DFT-r2SCAN predicts that Cr₂PdO₆ (P2/m, no. 10) (remark: the magnetic order is undecided) has a magnetic moment of 0.00 μB/atom.
DFT-r2SCAN predicts that Ti10N13 (C2/m) has a magnetic moment of 0.00 μB/atom.